Relaxed structures from a DFT study of CoCp2 adsorbed on fluorinated rutile TiO2(110), with 5.2 terminal F and 5.2 bridging F per nm²

They can include metastable forms and reference structures, such as a clean host or a free molecule. Learned potentials proposed many of the starting structures, and made any amorphous part.

A slab (C10CoF12H22O72Ti36, net moment 1 μB), relaxed in r2SCAN+rVV10 with the first 54 atoms held:
153
Lattice="10.9719 0 0 3.3121 10.4601 0 0 0 32" pbc="T T F"
H 0.694 0.504 5
H 3.074 2.247 5
H 5.455 3.991 5
H 7.835 5.734 5
H 10.216 7.477 5
H 12.597 9.221 5
H 6.2 1.511 5.433
O 2.484 1.582 5.391
O 4.865 3.325 5.391
H 8.581 3.255 5.433
H 10.962 4.998 5.433
O 7.245 5.068 5.391
H 2.371 6.741 5.433
O 9.626 6.812 5.391
H 4.751 8.485 5.433
O 12.007 8.555 5.391
H 7.132 10.228 5.433
O 3.415 10.299 5.391
O 6.676 0.872 6.001
O 9.057 2.615 6.001
O 11.438 4.358 6.001
O 2.846 6.102 6.001
O 5.227 7.845 6.001
O 7.608 9.588 6.001
Ti 0 0 7.27
Ti 5.486 0 7.27
O 9.032 0.152 7.27
O 4.321 1.591 7.27
Ti 2.381 1.743 7.27
Ti 7.867 1.743 7.27
O 11.413 1.895 7.27
O 6.701 3.335 7.27
Ti 4.761 3.487 7.27
Ti 10.247 3.487 7.27
O 2.821 3.639 7.27
O 9.082 5.078 7.27
Ti 1.656 5.23 7.27
Ti 7.142 5.23 7.27
O 5.202 5.382 7.27
O 11.463 6.821 7.27
Ti 4.037 6.973 7.27
Ti 9.523 6.973 7.27
O 7.583 7.125 7.27
O 2.871 8.565 7.27
Ti 6.417 8.717 7.27
Ti 11.903 8.717 7.27
O 9.963 8.869 7.27
O 5.252 10.308 7.27
O 6.676 0.872 8.538
O 9.057 2.615 8.538
O 11.438 4.358 8.538
O 2.846 6.102 8.538
O 5.227 7.845 8.538
O 7.608 9.588 8.538
O 2.401 1.732 9.303
O 4.78 3.476 9.303
O 7.161 5.221 9.303
O 9.541 6.965 9.303
O 11.922 8.708 9.303
O 3.333 10.451 9.304
O 8.626 0.728 10.538
Ti 6.699 0.871 10.463
O 11.005 2.469 10.542
Ti 9.079 2.613 10.471
O 7.146 2.751 10.55
O 2.411 4.211 10.542
Ti 11.458 4.352 10.472
O 4.789 5.953 10.538
Ti 2.862 6.096 10.47
O 7.171 7.698 10.537
Ti 5.242 7.838 10.463
O 3.309 7.976 10.55
O 9.556 9.444 10.537
Ti 7.629 9.582 10.456
O 5.692 9.719 10.55
Ti 1.258 0.896 10.572
O 4.764 1.005 10.55
Ti 3.642 2.643 10.574
Ti 6.019 4.389 10.579
O 9.524 4.493 10.553
Ti 8.398 6.13 10.573
O 11.902 6.234 10.553
Ti 10.781 7.876 10.573
Ti 13.161 9.618 10.58
O 4.776 3.482 11.849
O 7.155 5.227 11.849
O 9.534 6.971 11.849
O 11.916 8.714 11.848
O 3.325 10.455 11.85
O 2.394 1.737 11.85
O 6.711 0.875 12.512
O 9.083 2.613 12.532
O 11.454 4.349 12.536
O 2.853 6.085 12.531
O 5.226 7.822 12.512
O 7.626 9.577 12.498
Ti 5.487 0.029 13.648
Ti 6.402 8.735 13.648
Ti 7.87 1.782 13.706
Ti 10.243 3.518 13.72
Ti 12.614 5.252 13.719
Ti 4.012 6.991 13.706
O 9.037 0.175 13.824
O 4.364 1.552 13.779
O 11.418 1.912 13.84
O 6.745 3.308 13.809
O 2.817 3.648 13.839
O 9.118 5.053 13.826
O 5.191 5.394 13.824
O 11.487 6.788 13.826
O 7.57 7.148 13.797
O 2.895 8.524 13.809
O 9.958 8.897 13.796
O 5.288 10.264 13.779
Ti 10.972 0.023 13.894
Ti 2.385 1.758 13.88
Ti 4.761 3.508 13.893
Ti 7.137 5.255 13.894
Ti 9.52 7 13.881
Ti 11.903 8.743 13.894
F 6.686 0.862 15.017
F 9.071 2.608 15.047
F 2.862 6.095 15.047
F 5.245 7.842 15.018
F 7.622 9.583 15.004
F 11.453 4.351 15.054
F 2.474 1.628 15.674
F 4.808 3.403 15.679
F 7.149 5.263 15.683
F 9.48 7.043 15.68
F 11.878 8.729 15.683
F 3.388 10.396 15.679
H 7.205 7.572 16.639
H 4.735 1.123 16.661
H 9.676 9.39 16.652
H 5.575 9.765 16.671
C 5.179 0.636 17.517
C 6.768 8.048 17.504
C 5.917 9.193 17.521
C 9.342 9.951 17.512
Co 7.634 9.565 18.532
C 4.937 0.998 18.873
C 7.021 7.668 18.853
C 5.646 9.518 18.881
C 9.624 9.608 18.866
H 4.294 1.801 19.198
H 7.666 6.86 19.162
H 10.21 8.76 19.183
H 5.063 10.362 19.215
C 5.636 0.078 19.711
C 6.329 8.577 19.709
H 5.62 0.062 20.79
H 6.353 8.579 20.788

A slab (C10CoF12H22O72Ti36, net moment 1 μB), relaxed in r2SCAN+rVV10 with the first 54 atoms held:
153
Lattice="10.9719 0 0 3.3121 10.4601 0 0 0 32" pbc="T T F"
H 0.694 0.504 5
H 3.074 2.247 5
H 5.455 3.991 5
H 7.835 5.734 5
H 10.216 7.477 5
H 12.597 9.221 5
H 6.2 1.511 5.433
O 2.484 1.582 5.391
O 4.865 3.325 5.391
H 8.581 3.255 5.433
H 10.962 4.998 5.433
O 7.245 5.068 5.391
H 2.371 6.741 5.433
O 9.626 6.812 5.391
H 4.751 8.485 5.433
O 12.007 8.555 5.391
H 7.132 10.228 5.433
O 3.415 10.299 5.391
O 6.676 0.872 6.001
O 9.057 2.615 6.001
O 11.438 4.358 6.001
O 2.846 6.102 6.001
O 5.227 7.845 6.001
O 7.608 9.588 6.001
Ti 0 0 7.27
Ti 5.486 0 7.27
O 9.032 0.152 7.27
O 4.321 1.591 7.27
Ti 2.381 1.743 7.27
Ti 7.867 1.743 7.27
O 11.413 1.895 7.27
O 6.701 3.335 7.27
Ti 4.761 3.487 7.27
Ti 10.247 3.487 7.27
O 2.821 3.639 7.27
O 9.082 5.078 7.27
Ti 1.656 5.23 7.27
Ti 7.142 5.23 7.27
O 5.202 5.382 7.27
O 11.463 6.821 7.27
Ti 4.037 6.973 7.27
Ti 9.523 6.973 7.27
O 7.583 7.125 7.27
O 2.871 8.565 7.27
Ti 6.417 8.717 7.27
Ti 11.903 8.717 7.27
O 9.963 8.869 7.27
O 5.252 10.308 7.27
O 6.676 0.872 8.538
O 9.057 2.615 8.538
O 11.438 4.358 8.538
O 2.846 6.102 8.538
O 5.227 7.845 8.538
O 7.608 9.588 8.538
O 2.402 1.733 9.303
O 4.782 3.475 9.303
O 7.162 5.219 9.303
O 9.543 6.964 9.303
O 11.922 8.708 9.303
O 3.331 10.45 9.303
O 8.625 0.727 10.536
Ti 6.697 0.865 10.456
O 11.008 2.47 10.537
Ti 9.081 2.613 10.463
O 2.415 4.212 10.541
Ti 11.461 4.354 10.47
O 4.792 5.953 10.541
Ti 2.866 6.096 10.472
O 7.171 7.695 10.537
Ti 5.244 7.837 10.471
O 9.553 9.441 10.536
Ti 7.624 9.58 10.463
Ti 1.259 0.9 10.579
O 4.761 1.001 10.551
Ti 3.64 2.64 10.573
O 7.145 2.748 10.551
Ti 6.023 4.386 10.574
O 9.527 4.493 10.55
Ti 8.401 6.13 10.58
O 11.905 6.235 10.554
Ti 10.779 7.873 10.571
O 3.311 7.976 10.554
Ti 13.163 9.619 10.573
O 5.69 9.718 10.551
O 2.394 1.738 11.85
O 7.157 5.225 11.849
O 9.535 6.97 11.849
O 11.915 8.714 11.849
O 3.324 10.457 11.848
O 4.775 3.48 11.851
O 6.696 0.857 12.499
O 9.094 2.615 12.512
O 11.466 4.353 12.532
O 2.865 6.09 12.536
O 5.236 7.826 12.531
O 7.609 9.562 12.513
Ti 5.47 0.02 13.648
Ti 7.866 1.774 13.648
Ti 10.252 3.523 13.706
Ti 12.624 5.261 13.719
Ti 4.022 6.997 13.719
Ti 6.395 8.732 13.706
O 9.028 0.178 13.8
O 4.357 1.544 13.776
O 11.419 1.916 13.826
O 6.747 3.294 13.776
O 2.828 3.653 13.842
O 9.127 5.049 13.806
O 5.199 5.389 13.842
O 11.5 6.794 13.823
O 7.573 7.135 13.826
O 2.898 8.53 13.822
O 9.953 8.889 13.8
O 5.277 10.265 13.806
Ti 10.971 0.023 13.893
Ti 2.38 1.762 13.895
Ti 4.763 3.502 13.881
Ti 7.141 5.249 13.894
Ti 9.518 6.994 13.893
Ti 11.897 8.743 13.879
F 6.69 0.866 15.005
F 9.066 2.605 15.017
F 11.453 4.35 15.047
F 5.243 7.837 15.047
F 7.627 9.585 15.018
F 2.862 6.093 15.054
F 10.953 0.005 15.682
F 2.462 1.674 15.679
F 4.861 3.363 15.673
F 7.194 5.139 15.679
F 9.534 7 15.683
F 11.868 8.776 15.68
H 8.757 0.637 16.613
H 9.596 9.286 16.614
H 4.669 1.027 16.701
H 7.146 2.841 16.7
C 5.017 0.44 17.538
C 8.443 1.181 17.491
C 7.601 2.332 17.537
C 9.172 9.75 17.491
Co 6.75 0.784 18.532
C 8.747 0.804 18.83
C 9.44 9.346 18.83
C 4.767 0.744 18.908
C 7.387 2.663 18.906
H 10.085 8.529 19.116
H 12.644 10.404 19.116
H 4.194 1.587 19.264
H 6.757 3.464 19.263
C 8.094 1.718 19.709
C 8.767 10.246 19.71
H 8.098 1.677 20.788
H 8.805 10.229 20.789

A slab (C10CoF12H22O72Ti36, net moment 1 μB), relaxed in r2SCAN+rVV10 with the first 54 atoms held:
153
Lattice="10.9719 0 0 3.3121 10.4601 0 0 0 32" pbc="T T F"
H 0.694 0.504 5
H 3.074 2.247 5
H 5.455 3.991 5
H 7.835 5.734 5
H 10.216 7.477 5
H 12.597 9.221 5
H 6.2 1.511 5.433
O 2.484 1.582 5.391
O 4.865 3.325 5.391
H 8.581 3.255 5.433
H 10.962 4.998 5.433
O 7.245 5.068 5.391
H 2.371 6.741 5.433
O 9.626 6.812 5.391
H 4.751 8.485 5.433
O 12.007 8.555 5.391
H 7.132 10.228 5.433
O 3.415 10.299 5.391
O 6.676 0.872 6.001
O 9.057 2.615 6.001
O 11.438 4.358 6.001
O 2.846 6.102 6.001
O 5.227 7.845 6.001
O 7.608 9.588 6.001
Ti 0 0 7.27
Ti 5.486 0 7.27
O 9.032 0.152 7.27
O 4.321 1.591 7.27
Ti 2.381 1.743 7.27
Ti 7.867 1.743 7.27
O 11.413 1.895 7.27
O 6.701 3.335 7.27
Ti 4.761 3.487 7.27
Ti 10.247 3.487 7.27
O 2.821 3.639 7.27
O 9.082 5.078 7.27
Ti 1.656 5.23 7.27
Ti 7.142 5.23 7.27
O 5.202 5.382 7.27
O 11.463 6.821 7.27
Ti 4.037 6.973 7.27
Ti 9.523 6.973 7.27
O 7.583 7.125 7.27
O 2.871 8.565 7.27
Ti 6.417 8.717 7.27
Ti 11.903 8.717 7.27
O 9.963 8.869 7.27
O 5.252 10.308 7.27
O 6.676 0.872 8.538
O 9.057 2.615 8.538
O 11.438 4.358 8.538
O 2.846 6.102 8.538
O 5.227 7.845 8.538
O 7.608 9.588 8.538
O 2.4 1.735 9.303
O 4.78 3.477 9.303
O 7.16 5.221 9.303
O 9.541 6.966 9.303
O 11.921 8.71 9.303
O 3.33 10.452 9.303
O 8.623 0.729 10.538
Ti 6.694 0.87 10.456
O 4.759 1.004 10.549
O 11.006 2.472 10.539
Ti 9.08 2.614 10.464
O 7.144 2.75 10.549
O 2.413 4.214 10.543
Ti 11.459 4.357 10.471
O 9.525 4.495 10.549
O 4.791 5.955 10.543
Ti 2.864 6.099 10.472
O 7.17 7.697 10.539
Ti 5.242 7.84 10.471
O 9.551 9.443 10.538
Ti 7.623 9.581 10.463
O 5.689 9.72 10.548
Ti 1.257 0.9 10.58
Ti 3.637 2.642 10.572
Ti 6.022 4.389 10.573
Ti 8.402 6.133 10.58
O 11.904 6.237 10.552
Ti 10.778 7.877 10.573
O 3.31 7.978 10.552
Ti 13.161 9.622 10.574
O 2.394 1.738 11.849
O 7.156 5.226 11.849
O 9.535 6.971 11.849
O 11.914 8.715 11.849
O 3.324 10.458 11.848
O 4.775 3.481 11.85
O 6.691 0.865 12.499
O 9.089 2.622 12.513
O 11.461 4.36 12.532
O 2.86 6.097 12.536
O 5.231 7.833 12.531
O 7.604 9.569 12.513
Ti 5.47 0.019 13.648
Ti 7.866 1.774 13.648
Ti 10.25 3.525 13.706
Ti 12.622 5.263 13.72
Ti 4.021 6.998 13.719
Ti 6.393 8.735 13.706
O 9.024 0.182 13.792
O 4.354 1.549 13.785
O 11.415 1.921 13.821
O 6.743 3.299 13.784
O 2.824 3.658 13.836
O 9.123 5.054 13.812
O 5.195 5.395 13.835
O 11.496 6.799 13.829
O 7.569 7.14 13.821
O 2.894 8.535 13.829
O 9.949 8.894 13.793
O 5.274 10.27 13.812
Ti 10.968 0.026 13.895
Ti 2.377 1.766 13.892
Ti 4.761 3.504 13.877
Ti 7.138 5.252 13.892
Ti 9.514 6.998 13.896
Ti 11.895 8.745 13.883
F 6.69 0.865 15.005
F 9.066 2.605 15.018
F 11.451 4.353 15.047
F 5.241 7.84 15.047
F 7.626 9.586 15.018
F 2.86 6.096 15.054
F 10.941 0.021 15.683
F 2.448 1.69 15.679
F 4.846 3.384 15.674
F 7.182 5.158 15.679
F 9.523 7.017 15.684
F 11.854 8.796 15.681
H 4.626 1.1 16.612
H 7.101 2.907 16.619
H 8.707 0.698 16.697
H 9.538 9.348 16.704
C 4.937 0.555 17.49
C 8.363 1.285 17.536
C 7.525 2.438 17.494
C 9.085 9.861 17.54
Co 6.631 0.945 18.533
C 4.633 0.936 18.828
C 7.262 2.84 18.835
C 8.615 0.976 18.904
C 9.296 9.531 18.91
H 4.052 1.8 19.111
H 6.622 3.66 19.124
H 9.185 0.13 19.257
H 9.921 8.728 19.269
C 5.281 0.021 19.711
C 7.933 1.936 19.711
H 5.276 0.064 20.789
H 7.897 1.95 20.789
